scalar-relativistic r2SCAN gives a pair of neutral Sr and Pd atoms in vacuum (b = 0 trajectory on the lowest electronic state found, as a function of relative translational energy) (remark: not checked against measurements) a minimum interatomic separation R_min in a collision at 1 eV of 1.832 Å, a minimum interatomic separation R_min in a collision at 3 eV of 1.749 Å, a minimum interatomic separation R_min in a collision at 10 eV of 1.588 Å, a minimum interatomic separation R_min in a collision at 30 eV of 1.386 Å, a minimum interatomic separation R_min in a collision at 100 eV of 1.134 Å and a minimum interatomic separation R_min in a collision at 300 eV of 0.910 Å.
scalar-relativistic r2SCAN gives a single gas-phase pair of neutral Be atoms (b = 0 trajectory on the lowest electronic state found, as a function of relative translational energy) (remark: not checked against measurements) a minimum interatomic separation R_min in a collision at 1 eV of 1.600 Å, a minimum interatomic separation R_min in a collision at 3 eV of 1.401 Å, a minimum interatomic separation R_min in a collision at 10 eV of 1.045 Å, a minimum interatomic separation R_min in a collision at 30 eV of 0.687 Å, a minimum interatomic separation R_min in a collision at 100 eV of 0.4287 Å and a minimum interatomic separation R_min in a collision at 300 eV of 0.2622 Å.
scalar-relativistic Hartree-Fock gives a pair of neutral Cd and Xe atoms in vacuum (b = 0 trajectory on the lowest electronic state found, as a function of relative translational energy) (remark: not checked against measurements) a minimum interatomic separation R_min in a collision at 1000 eV of 0.737 Å and a minimum interatomic separation R_min in a collision at 3000 eV of 0.530 Å.
scalar-relativistic LDA predicts that a pair of neutral Si and Ca atoms in vacuum (b = 0 trajectory on the lowest electronic state found, as a function of relative translational energy) (remark: not checked against measurements) has a minimum interatomic separation R_min in a collision at 1000 eV of 0.4315 Å and a minimum interatomic separation R_min in a collision at 3000 eV of 0.2725 Å.
scalar-relativistic PBE0 gives a pair of neutral Cl and Br atoms in vacuum (b = 0 trajectory on the lowest electronic state found, as a function of relative translational energy) (remark: not checked against measurements) a minimum interatomic separation R_min in a collision at 1 eV of 1.704 Å, a minimum interatomic separation R_min in a collision at 3 eV of 1.632 Å, a minimum interatomic separation R_min in a collision at 10 eV of 1.482 Å, a minimum interatomic separation R_min in a collision at 30 eV of 1.285 Å, a minimum interatomic separation R_min in a collision at 100 eV of 1.026 Å and a minimum interatomic separation R_min in a collision at 300 eV of 0.762 Å.
scalar-relativistic PBE0 predicts that a pair of neutral V and Zr atoms in vacuum (b = 0 trajectory on the lowest electronic state found, as a function of relative translational energy) (remark: not checked against measurements) has a minimum interatomic separation R_min in a collision at 1 eV of 1.629 Å, a minimum interatomic separation R_min in a collision at 3 eV of 1.559 Å, a minimum interatomic separation R_min in a collision at 10 eV of 1.423 Å, a minimum interatomic separation R_min in a collision at 30 eV of 1.245 Å, a minimum interatomic separation R_min in a collision at 100 eV of 1.015 Å and a minimum interatomic separation R_min in a collision at 300 eV of 0.802 Å.
scalar-relativistic r2SCAN predicts that a pair of neutral Nb and Tc atoms in vacuum (b = 0 trajectory on the lowest electronic state found, as a function of relative translational energy) (remark: not checked against measurements) has a minimum interatomic separation R_min in a collision at 1000 eV of 0.670 Å and a minimum interatomic separation R_min in a collision at 3000 eV of 0.4755 Å.
scalar-relativistic CCSD(T) gives a pair of neutral Sn and Te atoms in vacuum (b = 0 trajectory on the lowest electronic state found, as a function of relative translational energy) (remark: not checked against measurements) a minimum interatomic separation R_min in a collision at 1 eV of 1.979 Å, a minimum interatomic separation R_min in a collision at 3 eV of 1.910 Å, a minimum interatomic separation R_min in a collision at 10 eV of 1.755 Å, a minimum interatomic separation R_min in a collision at 30 eV of 1.534 Å, a minimum interatomic separation R_min in a collision at 100 eV of 1.250 Å and a minimum interatomic separation R_min in a collision at 300 eV of 1.002 Å.
scalar-relativistic ωB97M-V predicts that a pair of neutral Sr and Sn atoms in vacuum (b = 0 trajectory on the lowest electronic state found, as a function of relative translational energy) (remark: not checked against measurements) has a minimum interatomic separation R_min in a collision at 1 eV of 2.436 Å, a minimum interatomic separation R_min in a collision at 3 eV of 2.210 Å, a minimum interatomic separation R_min in a collision at 10 eV of 1.856 Å, a minimum interatomic separation R_min in a collision at 30 eV of 1.546 Å, a minimum interatomic separation R_min in a collision at 100 eV of 1.216 Å and a minimum interatomic separation R_min in a collision at 300 eV of 0.941 Å.
scalar-relativistic CCSD(T) predicts that a pair of neutral Fe and Pb atoms in vacuum (b = 0 trajectory on the lowest electronic state found, as a function of relative translational energy) (remark: not checked against measurements; lacks spin-orbit coupling, which matters here; less sure, as one determinant describes the pair poorly) has a minimum interatomic separation R_min in a collision at 10 eV of 1.683 Å and a minimum interatomic separation R_min in a collision at 30 eV of 1.440 Å.
scalar-relativistic CCSD(T) gives a pair of neutral Cl and Ar atoms in vacuum (b = 0 trajectory on the lowest electronic state found, as a function of relative translational energy) (remark: not checked against measurements) a minimum interatomic separation R_min in a collision at 1000 eV of 0.4474 Å.
scalar-relativistic MP2 gives an isolated pair of neutral Mn and W atoms (lowest electronic state found, head-on collision, by centre-of-mass energy) (remark: not checked against measurements; lacks spin-orbit coupling, which matters here; far from CCSD(T), as second order isn't enough) a minimum interatomic separation R_min in a collision at 1 eV of 1.971 Å, a minimum interatomic separation R_min in a collision at 3 eV of 1.370 Å, a minimum interatomic separation R_min in a collision at 10 eV of 1.316 Å and a minimum interatomic separation R_min in a collision at 30 eV of 1.210 Å.
scalar-relativistic ωB97M-V gives a pair of neutral Ar and In atoms in vacuum (b = 0 trajectory on the lowest electronic state found, as a function of relative translational energy) (remark: not checked against measurements) a minimum interatomic separation R_min in a collision at 1 eV of 2.402 Å, a minimum interatomic separation R_min in a collision at 3 eV of 2.077 Å, a minimum interatomic separation R_min in a collision at 10 eV of 1.727 Å, a minimum interatomic separation R_min in a collision at 30 eV of 1.422 Å, a minimum interatomic separation R_min in a collision at 100 eV of 1.091 Å and a minimum interatomic separation R_min in a collision at 300 eV of 0.825 Å.
scalar-relativistic LDA predicts that a pair of neutral Si and Mn atoms in vacuum (b = 0 trajectory on the lowest electronic state found, as a function of relative translational energy) (remark: not checked against measurements) has a minimum interatomic separation R_min in a collision at 1000 eV of 0.4451 Å and a minimum interatomic separation R_min in a collision at 3000 eV of 0.294 Å.
scalar-relativistic Hartree-Fock predicts that a pair of neutral Be and Ag atoms in vacuum (b = 0 trajectory on the lowest electronic state found, as a function of relative translational energy) (remark: not checked against measurements) has a minimum interatomic separation R_min in a collision at 1 eV of 1.782 Å, a minimum interatomic separation R_min in a collision at 3 eV of 1.570 Å, a minimum interatomic separation R_min in a collision at 10 eV of 1.284 Å, a minimum interatomic separation R_min in a collision at 30 eV of 1.029 Å, a minimum interatomic separation R_min in a collision at 100 eV of 0.781 Å and a minimum interatomic separation R_min in a collision at 300 eV of 0.558 Å.
scalar-relativistic MP2 gives an isolated pair of neutral Ar and Bi atoms (lowest electronic state found, head-on collision, by centre-of-mass energy) (remark: not checked against measurements) a minimum interatomic separation R_min in a collision at 300 eV of 0.892 Å, a minimum interatomic separation R_min in a collision at 1000 eV of 0.638 Å and a minimum interatomic separation R_min in a collision at 3000 eV of 0.4447 Å.
scalar-relativistic r2SCAN predicts that a pair of neutral Tc and Sn atoms in vacuum (b = 0 trajectory on the lowest electronic state found, as a function of relative translational energy) (remark: not checked against measurements; r2SCAN's free Tc atom has a configuration that isn't the lowest in CCSD(T)) has a minimum interatomic separation R_min in a collision at 1 eV of 1.966 Å, a minimum interatomic separation R_min in a collision at 3 eV of 1.889 Å, a minimum interatomic separation R_min in a collision at 10 eV of 1.721 Å, a minimum interatomic separation R_min in a collision at 30 eV of 1.497 Å and a minimum interatomic separation R_min in a collision at 100 eV of 1.209 Å.
scalar-relativistic CCSD(T) predicts that a pair of neutral Ca and W atoms in vacuum (b = 0 trajectory on the lowest electronic state found, as a function of relative translational energy) (remark: not checked against measurements; lacks spin-orbit coupling, which matters here) has a minimum interatomic separation R_min in a collision at 1 eV of 2.212 Å, a minimum interatomic separation R_min in a collision at 10 eV of 1.602 Å, a minimum interatomic separation R_min in a collision at 30 eV of 1.358 Å and a minimum interatomic separation R_min in a collision at 100 eV of 1.077 Å.
scalar-relativistic PBE0 predicts that a pair of neutral Fe and As atoms in vacuum (b = 0 trajectory on the lowest electronic state found, as a function of relative translational energy) (remark: not checked against measurements) has a minimum interatomic separation R_min in a collision at 1000 eV of 0.549 Å and a minimum interatomic separation R_min in a collision at 3000 eV of 0.3865 Å.
scalar-relativistic CCSD(T) predicts that a pair of neutral Mg and Ga atoms in vacuum (b = 0 trajectory on the lowest electronic state found, as a function of relative translational energy) (remark: not checked against measurements) has a minimum interatomic separation R_min in a collision at 1 eV of 2.120 Å, a minimum interatomic separation R_min in a collision at 3 eV of 1.877 Å, a minimum interatomic separation R_min in a collision at 10 eV of 1.504 Å, a minimum interatomic separation R_min in a collision at 30 eV of 1.175 Å, a minimum interatomic separation R_min in a collision at 100 eV of 0.891 Å and a minimum interatomic separation R_min in a collision at 300 eV of 0.675 Å.
scalar-relativistic PBE0 gives an isolated pair of neutral As and W atoms (lowest electronic state found, head-on collision, by centre-of-mass energy) (remark: not checked against measurements; lacks spin-orbit coupling, which matters here) a minimum interatomic separation R_min in a collision at 1 eV of 1.799 Å, a minimum interatomic separation R_min in a collision at 3 eV of 1.734 Å, a minimum interatomic separation R_min in a collision at 10 eV of 1.598 Å, a minimum interatomic separation R_min in a collision at 30 eV of 1.404 Å and a minimum interatomic separation R_min in a collision at 100 eV of 1.138 Å.
scalar-relativistic r2SCAN predicts that a pair of neutral Te and Pb atoms in vacuum (b = 0 trajectory on the lowest electronic state found, as a function of relative translational energy) (remark: not checked against measurements) has a minimum interatomic separation R_min in a collision at 300 eV of 1.049 Å, a minimum interatomic separation R_min in a collision at 1000 eV of 0.786 Å and a minimum interatomic separation R_min in a collision at 3000 eV of 0.576 Å.
scalar-relativistic Hartree-Fock gives a pair of neutral O and Sb atoms in vacuum (b = 0 trajectory on the lowest electronic state found, as a function of relative translational energy) (remark: not checked against measurements) a minimum interatomic separation R_min in a collision at 1000 eV of 0.4712 Å and a minimum interatomic separation R_min in a collision at 3000 eV of 0.3038 Å.
scalar-relativistic Hartree-Fock gives a single gas-phase pair of neutral Te atoms (b = 0 trajectory on the lowest electronic state found, as a function of relative translational energy) (remark: not checked against measurements) a minimum interatomic separation R_min in a collision at 1000 eV of 0.748 Å and a minimum interatomic separation R_min in a collision at 3000 eV of 0.536 Å.